* amorphous HfO2 with 6.7 OH per nm², surface O atom (bonded to Hf, and to Al of the adsorbate; 0.1 Å below the adsorbate-free surface's top heavy atom) beside the adsorbed product of the step O-H* + AlMe2(OiPr) → O-AlMe(OiPr)* + CH4, coverage 0.84 per nm²: r²SCAN ΔSCF on r²SCAN+rVV10 geometries (remark: its lab check passed, but had no case like this; one small patch, and a learned potential made the glass; the product may have lower forms) core-level O 1s binding energy (from the vacuum level of the adsorbate-free surface, calibrated to one measured line) 534.23 eV, core-level O 1s binding-energy shift (relative to the substrate's own line) -0.11 eV, initial-state part of the O 1s shift (relative to the substrate's own line) -0.69 eV, final-state (screening) part of the O 1s shift (relative to the substrate's own line) 0.58 eV
* RhSi [Pnma], dissolved Ge, rich limits set by the pure elements or spontaneous vacancies, ignoring other compounds: RPBE on r²SCAN geometries (remark: not checked against measurements) equilibrium activation energy of diffusion as an interstitial, from its most stable site (Rh-rich) 4.67 eV, equilibrium activation energy of diffusion as an interstitial, from its most stable site (Si-rich) 3.09 eV
* surface reaction SiH4* → SiH3* + H* over Si-terminated CoSi2(111) with a preadsorbed ethylcyclopentadienyl density of 3.4 per nm², slab area 1.49 × 10⁻¹⁴ cm² per cell: r²SCAN+rVV10//rev-vdW-DF2 (remark: the same calculation in rev-vdW-DF2 missed its lab check on clean surfaces' barriers; the layer has a lower arrangement that the search missed; the barrier may be too high, as the path starts above the reactants' lowest state; DFT didn't follow the whole path) activation barrier from the adsorbed reactant 0.97 eV, energy of the transition state relative to the gas-phase reactant 0.72 eV
* α-germanium(II) selenide, Bi incorporated on the Se sublattice: DD-RSH-CAM distance from the Bi atom to its nearest neighbour, Ge (charge +1) 2.77 Å, displacement of the Bi atom from the lattice site (charge +1) 0.41 Å, distance from the Bi atom to its nearest neighbour, Ge (charge 0) 2.76 Å, displacement of the Bi atom from the lattice site (charge 0) 0.12 Å, distance from the Bi atom to its nearest neighbour, Ge (charge -1) 2.75 Å, displacement of the Bi atom from the lattice site (charge -1) 0.19 Å
* gas-phase ion-pair formation e⁻ + Ni(allyl)2 → Ni(allyl)⁺ + allyl⁻ + e⁻: CCSD(T)//ωB97X-D3(BJ) (remark: not checked against measurements; some of this molecule's thresholds have a large triples correction) thermochemical threshold energy at 0 K 9.79 eV
* reconstructed amorphous InGaZnO4 with OH, plus 5.2 HF per nm², recoil ejection of ZnF from the surface, outward-normal kick to the whole ZnF group incl. shared ligands, 3 Zn-O, 1 Zn-F and 1 F-Zn bonds to the surface, Zn 3.80 Å below the highest atom, 1.16 nm² cell, 0 K, one trajectory, 10.98 eV recoil, departing fragment = kicked atoms plus ligands that stayed on them, minus any that broke away: r²SCAN molecular dynamics (remark: may be off, as the trajectory didn't conserve energy well; a learned potential made the glass) force pulling the departing fragment back (at 10.3 fs) 3.00 eV/Å, force pulling the departing fragment back (at 22.3 fs) 3.99 eV/Å, force pulling the departing fragment back (at 34.3 fs) 3.28 eV/Å, force pulling the departing fragment back (at 48.05 fs) 2.70 eV/Å, force pulling the departing fragment back (at 64.29 fs) 1.80 eV/Å, force pulling the departing fragment back (at 80.79 fs) 1.37 eV/Å
* lone Ta atom adsorbed on Pt(111) with both in-plane lattice constants expanded by 1.5%: RPBE (remark: not checked against measurements) hopping diffusion barrier in the easiest direction 0.304 eV
* 8-formula-unit BaTiO3 perovskite supercell with 4 La substituted for Ba and 4 Sc for Ti, stress-free SQS, single configuration, sp. gr. Cc, pseudocubic c ≥ b ≥ a: DFT-PBEsol (remark: not checked against measurements; includes local shifts around the defects) mean polar displacement of Ti along a 0.075 Å, mean polar displacement of Ti along b 0.075 Å, mean polar displacement of Ti along c 0.084 Å
* α-aluminum(III) oxide, complex of Cl incorporated on the O sublattice and Ca incorporated on the Al sublattice, most favourable atomic arrangement for each defect charge: DFT-HSE06 (remark: the supercell may bias an open shell's anisotropy; not checked against measurements) transition level above the valence band top at a hydrostatic volume change of -1.5% (+2/+1) 0.287 eV, transition level above the valence band top at a hydrostatic volume change of +1.5% (+2/+1) 0.353 eV, transition level above the valence band top at -2% biaxial strain in the (001) plane (+2/+1) 0.271 eV, transition level above the valence band top at +2% biaxial strain in the (001) plane (+2/+1) 0.176 eV, transition level above the valence band top at -1% strain under uniaxial stress along [100] in the most favourable orientation (+2/+1) 0.323 eV, transition level above the valence band top at +1% strain under uniaxial stress along [100] in the most favourable orientation (+2/+1) 0.295 eV
* reaction Rh(MeCp)(chd)* → Rh(cyclo[CH2CHCHCHCHCH])(MeCp)* + H* on Rh(111) precovered with 7.6 CO per nm², 1.57 nm² cell, chd: 1,3-cyclohexadiene: rev-vdW-DF2 (remark: the barrier may be too high, as the path starts above the reactants' lowest state) C-H distance in the transition state (breaking bond) 1.58 Å, magnitude of the transition state's imaginary frequency (rigid slab) 563 cm-1, net Bader charge on the adsorbate in the transition state 0.84 e, zero-point correction to the forward barrier -0.10 eV
* Si0.5Ge0.5(100), with OH on each dimer's Si and H on its Ge, on alternate sides of the row, band of the bend of GeH bonded to three Si (2 modes per cell) at the reacting site after the step O-H* + SiMe3(NMe2) → O-SiMe3* + HNMe2, computational cell 1.2 nm² in area: DFT-PBEsol (remark: not checked against measurements; one random arrangement of the alloy; the product may have lower forms; rough, from few k-points) infrared intensity (per cell, summed over both in-plane directions) 580 km/mol
* amorphous In-Ga-Zn oxide (In:Ga:Zn = 10:1:1), In atom (bonded to 5 O and 1 H; to 6 O without the defect; 2.16 Å from the defect) at an O vacancy holding one H (charge +1; as H on metal; the missing O was bonded to 2 In and 1 Ga; nearest metals In at 1.8 Å, In at 2.2 Å, Ga at 2.8 Å, In at 3.2 Å and In at 3.6 Å): DFT-r2SCAN (remark: not checked against measurements; a learned potential made the glass; without the cell's charged background, about 0.2 eV higher per unit of positive charge; with the core hole its sign may differ) initial-state In 1s binding-energy shift (relative to its element's mean in the defect-free film) 0.24 eV, initial-state In 1s binding-energy shift (relative to the same atom without the defect) 0.19 eV
* 180° ferroelectric domain wall parallel to (010) in the polar orthorhombic (Pca2_1) phase of Hf0.5Zr0.5O2, with the tetragonal pattern kept and the polar layers in register, cations ordered in planes that alternate along c, at -2% biaxial strain across the polar axis: LDA on r²SCAN+rVV10 geometries (remark: not checked against measurements; may be far too low, as this method favours a form midway through the step) barrier for the whole wall to move one step (with oxygen staying in its cation tetrahedron) 68.7 mJ/m²
* a single Al adatom at a B step (with a triangular microfacet) of Pd(111): RPBE (remark: the adatom is metastable, as it's lower once it enters or rearranges the surface; the slab's magnetism may be an artefact) energy at the step's foot relative to the terrace -0.898 eV
* α-quartz SiO2 [P3221], B on Si's site next to S on O's site, charge 0, spin 1/2, about C1 symmetry, nucleus: B with 3 O at 1.37 Å, part of the defect, 2.52 Å from the atom with the most spin: r²SCAN on HSE06 geometries quadrupole coupling eQVzz/h of ¹¹B 3.25 MHz, net spin on the atom (in its Voronoi cell) -0.004 electrons
* ordered Hf0.5Zr0.5O2 [Pc, no. 7], Rh incorporated on the Hf sublattice, polar orthorhombic phase, Hf and Zr in alternate (001) planes, charge -2, spin 1/2, about C1 symmetry, nucleus: Hf with 7 O at 2.07 to 2.24 Å, 3.55 Å from the atom with the most spin: DFT-HSE06 (remark: hardly checked against measurements for such a metal; the isotropic part lacks core polarization) principal ¹⁷⁷Hf hyperfine value (smallest in size) -0.70 MHz, principal ¹⁷⁷Hf hyperfine value (middle in size) -1.20 MHz, principal ¹⁷⁷Hf hyperfine value (largest in size) -1.40 MHz
* silicon (space group Fd-3m) substitutionally doped with manganese to 7.7×10²⁰ atoms/cm³ (1.56 atomic percent), neutral dopants in a periodic supercell, lattice constants fixed at the undoped r2SCAN values, -43m site symmetry: DFT-r2SCAN (remark: not checked against measurements) mean nearest-neighbor distance of Mn 2.415 Å, displacement of Mn from the lattice site 0.00 Å, magnetic moment per dopant 3 μB, mean nearest-neighbor distance of the replaced atom in the undoped host 2.357 Å, calculated change in the band gap from the dopants' lattice strain alone 0.004 eV
* N-decorated Σ5(001) twist GB in fcc-Ir, at interstitial sites, 2.71 atoms nm⁻² of solute: r²SCAN + Landauer transport (remark: this method missed its lab check on pure metals' clean boundaries; may not be converged) specific resistance added to the clean boundary's -0.034 fΩ m², specific resistance 0.570 fΩ m², mean electron reflection probability 53.6 %, Landauer conductance per area 0.9400 ×10¹⁵ S/m²
* a-Hf2Si2O5N2, one triplet O2 molecule, most stable site in a single supercell, center 2.44 Å from the nearest unperturbed host atom, shortest guest–host distance d(O–O) = 2.64 Å, static: r²SCAN+rVV10 (remark: a learned potential made the glass; the search can miss sites where the gas takes an electron or reacts) harmonic wavenumber of the guest with the glass held still (highest mode) 1630 cm-1, harmonic wavenumber of the guest with the glass held still (2nd highest mode) 230 cm-1, harmonic wavenumber of the guest with the glass held still (3rd highest mode) 210 cm-1, harmonic wavenumber of the guest with the glass held still (4th highest mode) 110 cm-1, harmonic wavenumber of the guest with the glass held still (5th highest mode) 90 cm-1, harmonic wavenumber of the guest with the glass held still (6th highest mode) 60 cm-1
* amorphous oxide of In and Ga in the atomic ratio 1:2, O atom (bonded to 3 Ga; 2.89 Å from the defect) at an O vacancy holding one H (charge -1; as H on metal; the missing O was bonded to 2 In and 2 Ga; nearest metals In at 1.8 Å, Ga at 2.0 Å, In at 2.1 Å, Ga at 2.5 Å and Ga at 3.7 Å): DFT-r2SCAN (remark: not checked against measurements; a learned potential made the glass; metals trap two of the electrons, and in HSE06 such forms are almost never as stable as charge +1; without the cell's charged background, about 0.2 eV higher per unit of positive charge; with the core hole its sign may differ) initial-state O 1s binding-energy shift (relative to its element's mean in the defect-free film) 0.14 eV, initial-state O 1s binding-energy shift (relative to the same atom without the defect) -0.07 eV
* disilicon dinitride oxide [Cmc21, no. 36], F incorporated on the O sublattice, μ_tot(q = 0) = 1 μB, μ_tot(q = -1) = 0 μB, q = 0 in a metastable atomic configuration: HISS (remark: one charge is never the lowest (negative U); it has rearranged away from the named sites; this method missed its lab check) transition level above valence band (0/-1) 3.72 eV, transition level below conduction band (0/-1) 3.71 eV
* wurtzite aluminium nitride [P63mc, no. 186], complex of Y incorporated on the Al sublattice and Mg incorporated on the Al sublattice, most favourable atomic arrangement for each defect charge: DFT-HSE06 (remark: a charge isn't stable at this strain; not checked against measurements) change in formation energy at +2% biaxial strain in the (001) plane (charge +1, Fermi level at the valence band top) -716 meV
* elementary step WBr5(ads) + H(ads) → WBr4(ads) + HBr(ads) on tetragonal WSi2(112) (Si termination) precovered with 7.2 H nm⁻², slab area 1.24 × 10⁻¹⁴ cm² per cell: r²SCAN+rVV10//rev-vdW-DF2 (remark: the same calculation in rev-vdW-DF2 missed its lab check on clean surfaces' barriers; the barrier may be too high, as the path starts above the reactants' lowest state; the layer rearranges into a higher form than its reference, and a lower one may exist) energy of the transition state less that on the clean surface, both relative to the gas 2.08 eV
* Al vacancy near the interface of Al0.25Ga0.75N strained in-plane to the GaN(0001) lattice, Al0.25Ga0.75N side of interface 2, which is the N-polar (000-1) face of GaN, 3.5 Å in, 4 N nearest neighbours: TASK (remark: one site in one model; one charge is only metastable; the defect moves or rebonds away from this site; the same calculation in HSE06 missed its lab check) transition level above valence band of GaN (+4/+3) -0.53 eV
* (110) ZnF2 with one additional ZnF2 unit, ligand transfer F* + SiCl4 → Cl* + SiFCl3, which hands Cl to the added Zn atom (originally bonded to 5 F), periodic surface cell, 1.65 nm² in area: r²SCAN+rVV10 zero-point correction to the activation barrier (from the adsorbed state) 0.00 eV, zero-point correction to the transition-state energy (relative to the separated reactants) 0.01 eV, zero-point correction to the adsorption energy before reaction 0.02 eV
* Si-N bond breaking in silicon nitride (modeled by the cluster Si(NH2)F2-NHSiH3) by an aqueous etchant of HF plus HCl, 3 extra explicit H2O, [preassociated etchant] = 1 M, associative mechanism: r²SCAN-D4/SMD//B3LYP-D4 (remark: this method missed its lab check; probably overstates the barrier, as another protonated group would leave first; ωB97M-V's Si-N barriers are far below those from measured etch rates) Gibbs energy barrier at 25 °C (largest rise from the reactants or any minimum reached first) 55.0 kJ/mol, log10 of the Eyring rate per bond in s⁻¹ (25 °C, 1 mol/L of preassociated etchant) 3.2
* Al2O3/cation-terminated In0.5Ga0.5As(001), O atom (bonded to 3 Al at 1.77 to 1.80 Å; 2.2 Å from the defect's centre; 2.7 Å into the amorphous Al2O3 from the interface) at an O vacancy (charge +2; 1.7 Å into the amorphous Al2O3 from the interface) in a stack: HSE06 ΔSCF (remark: atoms' shifts narrowly missed their lab check; one small model of the interface; the alloy is an ordered stand-in) core-level O 1s binding-energy shift (relative to the same atom without the defect) 2.01 eV
* dangling bond on a Ga atom back-bonded to two As and one O, near the interface between Al2O3 and GaAs(001) terminated by Ga, 0.8 Å into the GaAs from interface 1, the upper cation-terminated (001) face of GaAs against Al2O3, total charge 0, reaction: among the atoms of Ga-H + H′2, a step that breaks Al-H and H-H and forms Ga-H and H-H: DFT-r2SCAN (remark: one path at one site in one model; a more direct path may be much lower; the start was held apart, and is no minimum; a doubtful saddle; no saddle lies above both ends; not checked against measurements) forward barrier 0.00 eV
* HF surface species on a Ni2Al3(10-11) slab with aluminum termination: detailed balance with unit sticking on optB88-vdW//rev-vdW-DF2 (remark: the same calculation in rev-vdW-DF2 missed its lab check on binding energies) log10 of the desorption rate constant in s⁻¹ (200 °C) 10.6, log10 of the desorption rate constant in s⁻¹ (300 °C) 11.3, log10 of the desorption rate constant in s⁻¹ (400 °C) 11.7
* gaseous TeCl(OtBu), name: (tert-butoxo)chlorotellurium: G0W0@ωB97X-D3(BJ)//ωB97X-D3(BJ) (remark: not checked against measurements) binding energy of occupied level 14 (counted from the highest, with levels of like energy grouped) 20.1 eV, binding energy of occupied level 15 (counted from the highest, with levels of like energy grouped) 22.7 eV, binding energy of occupied level 16 (counted from the highest, with levels of like energy grouped) 25.1 eV, binding energy of occupied level 17 (counted from the highest, with levels of like energy grouped) 25.1 eV, binding energy of occupied level 18 (counted from the highest, with levels of like energy grouped) 30.8 eV
* first transition structure for solution-phase (water) oxidation of the Si–Si linkage of SiH2(SiH3)–SiH3, a silicon cluster model, by HO2⁻, 2 further explicit waters, etchant at 1 mol/L, multistep oxidation; at this point: Si-O forms: B3LYP-D4/C-PCM (remark: the vibrations don't confirm a saddle) Si-Si distance (bond to the leaving group) 2.337 Å, magnitude of the imaginary frequency 25 cm-1
* amorphous GeS2, one triplet O2 molecule, at one cell's bottleneck, in a ring of 9 Ge and 9 S atoms, centred 2.48 Å from the nearest atom of the undisturbed glass, closest contact O to S 3.00 Å: rev-vdW-DF2 on r²SCAN+rVV10 geometries (remark: not checked against measurements; a learned potential made the glass; the search can miss sites where the gas takes an electron or reacts; the top is approximate, as no saddle converged) barrier to permeation (highest point of the easiest path through the glass, relative to the free gas) 0.13 eV, barrier to diffusion (highest point of the easiest path through the glass, relative to the lowest site) 0.38 eV